DFT results

Calculations on the reaction In* + NbF5(g) → [1 Nb in In's place, with 2 F adsorbed]* + InF3(g) at a top In atom (originally bonded to 5 O) on bare bixbyite In2O3(111) (1.78 nm² cell) with rev-vdW-DF2//r2SCAN+rVV10 (remark: not checked against measurements) yield a reaction energy of the conversion of 0.44 eV.
Calculations on the reaction Si-CH3 + H2O → Si-OH + CH4 of one molecule with one Si-CH3 bond in carbon-doped oxide (SiCOH) with two CH3 for every three Si (amorphous Si27C18O45H54 model) (attack on Si bonded to 3 O and 1 C, cleaving one 1.83 Å bond to C that carries 3 H and 1 Si, at 110°, 111° and 113° to that bond, site chosen for low TS energy) with PBE0-D3(BJ) on r2SCAN+rVV10 geometries (remark: barely checked against measurements; the glass is a bond-switching model; probably about 0.2 eV too low, to judge by coupled cluster on molecules) yield a transition-state energy (relative to the free gas and the empty glass) of 1.69 eV and an activation barrier (from the molecule's lowest state beside the bond) of 2.03 eV.
With ωB97M-V//ωB97X-D3(BJ), we obtain for the gas-phase dissociative ionization e⁻ + GaMe(OH) → Ga(OH)⁺ + CH3 + 2 e⁻ (remark: not checked against measurements) a thermochemical threshold energy at 0 K of 10.48 eV.
Calculations on the gas-phase dissociation Hacnac → acnac + H (parent molecule: 4-methylamino-3-penten-2-one, acnac: the neutral radical of the 4-methylamino-3-penten-2-onato ligand) with CCSD(T)//ωB97X-D3(BJ) (remark: not checked against measurements) yield a bond dissociation energy at 0 K of 4.04 eV.
With r2SCAN+rVV10, we obtain for HBr on hydroxylated wurtzite ZnO(0001) (5.6 bridging OH/nm²) (molecular adsorbate, areal density 0.92 nm⁻²) (remark: the slab has an unscreened polarization field; at best metastable, as a reacted form is lower in r2SCAN+rVV10; a bond of the surface opens) a net Bader charge on the adsorbate of -0.01 e and a vacuum level shift on adsorption of 0.28 eV.
With rev-vdW-DF2, we obtain for an antiparallel bilayer of SnS2 on HfS2 in AbC CbA stacking (stacking listed bottom to top, anions in uppercase, layers strained to a common in-plane lattice constant) (remark: not checked against measurements) an electrostatic potential step (vacuum above minus below) of 64.5 mV.
With PBE0-D3(BJ)//ωB97X-D3(BJ), we obtain for the gas-phase dissociative electron attachment e⁻ + MoMe(CO)3 → Mo(CO)3⁻ + CH3 (remark: not checked against measurements) a thermochemical threshold energy at 0 K of 0.39 eV.
Calculations on a C atom (in C4F6, which has no bond to the surface; bonded to F and 2 C; one of 2 alike) of reacted octafluorocyclobutane (split into C4F6 (with no bond to the surface) and 2 × F (on Si)) on clean NiSi(010) surface (indexed in Pnma with b as the shortest axis) (adsorbed at an areal density of 0.89/nm²) with PBEsol ΔSCF on r2SCAN+rVV10 geometries (remark: its lab check passed, but had no case like this; the thin slab distorts; the surface is metastable, as it has a lower form; other products may be lower; a charge-transfer final state, so the main line may lie higher) yield a core-level C 1s binding energy (from the Fermi level, calibrated to one measured line) of 287.43 eV.
With rev-vdW-DF2, we obtain for *SiFI2 → *SiI2 + *F on t-WSi2(112) (tetragonal phase, Si-terminated) (remark: not checked against measurements; the surface itself rearranges; a pose with a barely broken bond is lower) a reaction energy (each species adsorbed separately) of -0.33 eV.
With optB88-vdW//rev-vdW-DF2, we obtain for the reaction C2* → 2 C* on Mo/N-terminated β-Mo2N(001) (remark: the same calculation in rev-vdW-DF2 missed its lab check; the saddle has no imaginary mode on a rigid slab; a lower path, on which other bonds change too, may exist) an activation barrier from the adsorbed reactant of 1.95 eV.
With DFT (r2SCAN), we obtain for a substitutional iron impurity at the gallium site in beta-Ga2O3 (most stable geometry for each charge state) (remark: not checked against measurements) a relaxation volume (charge 0) of 1.9 Å³.
Calculations on the bond-breaking step SiF4* → SiF3* + F* on silicon-precovered molybdenum (321), 16.2 Si nm⁻² (A = 1.11 nm²) with harmonic transition-state theory on RPBE//rev-vdW-DF2 (remark: the surface itself rearranges) yield a log10 of the backward rate constant in s⁻¹ (300 °C, per site at unit coverages) of -1.0.